First-principles data

| formula | space group | case | method | remark | result |
|---|---|---|---|---|---|
| rock-salt ZrN | Fm-3m | Ge–vacancy pair moving on the Zr sublattice, path: the lowest for long-range travel | DFT (PBEsol) | not checked against measurements | migration barrier 3.28 eV |
| zinc-blende ZnS | F-43m | Sn migration by the vacancy mechanism, path: the lowest for long-range travel, on Zn's site, paired with a vacancy of Zn, charge 0 | HSE06 hybrid DFT | not checked against measurements | migration barrier 1.32 eV |
| W2C | P-31m | Ta migration by the interstitial mechanism | PBEsol on r2SCAN geometries | not checked against measurements | migration barrier (along [001]) 1.88 eV; migration barrier (in all three dimensions) 1.92 eV; solution energy at the highest saddle (against bulk Ta) 7.25 eV; energy of the true interstitial above the lowest form, where it takes a host atom's site 0.73 eV; migration barrier as a true interstitial, never resting on a host atom's site 1.19 eV |
| OsAl | Pm-3m | vacancy-mediated Ta diffusion, substituting for Al, as a complex with a vacant Al site | PBEsol on r2SCAN geometries | not checked against measurements; activation energies built on it missed their lab check | migration barrier (in all three dimensions) 4.97 eV; top of the highest hop in which the guest moves (above the lowest guest-vacancy pair) 4.97 eV |
| diffusion of the interstitial F along the Σ5 (310)[001] symmetric tilt grain boundary in θ-CuAl2 | - | - | DFT (PBEsol) | not checked against measurements | migration barrier (along [001]) 0.17 eV; migration barrier (along [1-30]) 1.36 eV; migration barrier in the easiest direction minus the bulk's -0.08 eV; migration barrier in the easiest direction minus the bulk's, plus the segregation energy -0.10 eV |
| V2N | P-31m | Li migration by the vacancy mechanism, on V's site, paired with a vacancy of V | RPBE on r2SCAN geometries | not checked against measurements; a structure wasn't relaxed in its final electronic state; activation energies built on it missed their lab check | migration barrier (within the (001) plane) 2.85 eV; upper bound on the migration barrier (in all three dimensions) 2.92 eV; top of the highest hop in which the guest moves (above the lowest guest-vacancy pair) 1.34 eV |
| AuAl₂ | Fm-3m | vacancy-mediated W diffusion, substituting for Al, as a complex with a vacant Al site | optB86b-vdW on r2SCAN geometries | not checked against measurements; activation energies built on it missed their lab check | migration barrier (in all three dimensions) 2.15 eV; top of the highest hop in which the guest moves (above the lowest guest-vacancy pair) 2.15 eV |
| TaSi₂ | P6₂22 | Irᵢ migration | optB86b-vdW on r2SCAN geometries | not checked against measurements | migration barrier (along [100]) 1.95 eV; migration barrier (in all three dimensions) 2.25 eV; solution energy at the highest saddle (against bulk Ir) 4.48 eV |
| MoN | Pnma | Os migration by the vacancy mechanism, on Mo's site, paired with a vacancy of Mo, axes b < c < a | r2SCAN meta-GGA | not checked against measurements; the perfect host can distort, which makes this less sure; activation energies built on it missed their lab check | migration barrier (along [100]) 2.85 eV; upper bound on the migration barrier (in all three dimensions) 2.86 eV; top of the highest hop in which the guest moves (above the lowest guest-vacancy pair) 1.72 eV |
| NiAl | Pm-3m | vacancy-mediated Cr diffusion, substituting for Al, as a complex with a vacant Al site | r2SCAN meta-GGA | not checked against measurements; activation energies built on it missed their lab check | migration barrier (in all three dimensions) 2.31 eV; top of the highest hop in which the guest moves (above the lowest guest-vacancy pair) 2.31 eV |
| NiSi2 | Fm-3m | Li migration by the interstitial mechanism | r2SCAN meta-GGA | not checked against measurements | migration barrier (in all three dimensions) 2.43 eV; solution energy at the highest saddle (against bulk Li) 3.17 eV |
| Ta2N | P-31m | Mg migration by the interstitial mechanism | PBEsol on r2SCAN geometries | not checked against measurements | migration barrier (within the (001) plane) 1.09 eV; migration barrier (in all three dimensions) 1.36 eV; solution energy at the highest saddle (against bulk Mg) 9.16 eV |
| diffusion of the pair of substitutional B and a vacancy on Si sites along the (112)[1-10] symmetric tilt grain boundary in C11b MoSi2 | - | - | RPBE | not checked against measurements | migration barrier (along [1-10]) 2.03 eV; migration barrier (along [11-1]) 2.26 eV; migration barrier in the easiest direction minus the bulk's 1.48 eV; migration barrier in the easiest direction minus the bulk's, plus the segregation energy -1.43 eV |
| diffusion of the pair of substitutional S and a vacancy on Rh sites along the Σ5 (310)[001] symmetric tilt grain boundary in CsCl-type RhAl | - | - | RPBE | not checked against measurements; a path might leave an antisite behind | migration barrier (along [1-30]) 4.39 eV; migration barrier in the easiest direction minus the bulk's -1.27 eV; migration barrier in the easiest direction minus the bulk's, plus the segregation energy -3.42 eV |
| diffusion of the pair of substitutional Ta and a vacancy on Al sites along the Σ5 (210)[001] symmetric tilt grain boundary in L12 Al3Sc | - | - | RPBE | not checked against measurements | migration barrier (along [001]) 0.89 eV; migration barrier (along [1-20]) 1.49 eV; migration barrier in the easiest direction minus the bulk's -0.63 eV; migration barrier in the easiest direction minus the bulk's, plus the segregation energy -1.76 eV |
| interstitial Cu hopping along the (10-12) twin boundary in WC-type TaN | - | - | r2SCAN meta-GGA | not checked against measurements | migration barrier (along [1-210]) 0.51 eV; migration barrier (along [10-1-1]) 4.83 eV |